Task: estimate the r2SCAN meta-GGA result for Tc2Nb2Sc (#166).
Answer: cell volume per atom 16.7 Å^3/atom

Q: What does B3LYP give for PtSn12Ge11O48 (Cmmm)?
A: The cell volume per atom is 11.0 Å^3/atom.